| Crystal | Symmetry | System | Functional | Remark | Result | experimental value |
|---|---|---|---|---|---|---|
| CuP₁₀ | #2 | substitutional O on the P site, site 2i at 0.25 0.91 0.55 | DD-RSH-CAM | - | transition level ε(+1/−1) measured from the VBM 1.38 eV; transition level ε(+1/−1) measured down from the CBM 0.35 eV | - |
| ferroelectric orthorhombic HfO₂ | - | substitutional Ru on the Hf site | r2SCAN with HSE06 band edges | - | unpaired-spin count for q = -2 0.00; unpaired-spin count for q = -4 0.00 | - |
| 3C-GaP | - | substitutional Si on the Ga site | r2SCAN with HSE06 band edges | - | transition level ε(+1/0) measured from the VBM 2.01 eV; transition level ε(+1/0) measured down from the CBM 0.25 eV | GaP (F-43m): defect level below the conduction band = 85.1 meV (for Si, donor, Ga site, optical ionization); GaP (zincblende, F-43m): defect level below the conduction band = 82.1 meV (for Si, donor) |
| Zr₃GaC₂ | #194 | dilute Cu impurity | DFT (r2SCAN) | it replaces Ga | heat of solution ΔH_sol at the solubility limit 1.09 eV; solute misfit volume -2.3 Å³ per solute atom | - |
| monoclinic Ga₂O₃ | - | substitutional Si on the Ga site neighboring substitutional Li on the Ga site | DFT (r2SCAN) | - | transition level ε(+1/0) measured from the VBM 0.26 eV; transition level ε(0/−1) measured from the VBM 0.61 eV | - |
| Zr₃RuO | #63 | dilute Ga impurity | DFT (r2SCAN) | it replaces Ru | heat of solution ΔH_sol at the solubility limit 0.21 eV; solute misfit volume 1.2 Å³ per solute atom | - |
| CaZr(SO4)3 | R3c | N on O's site, site 18b at 0.19 0.45 0.32 | r2SCAN with HSE06 band edges | - | PL FWHM (300 K, electron capture, initial charge 0) 0.88 eV | - |
| Cu₂ZnSiTe₂S₂ | #5 | substitutional Mg on the Cu site, in the growth that favours it most | r2SCAN with HSE06 band edges | - | formation energy with the Fermi level at midgap 1.22 eV | - |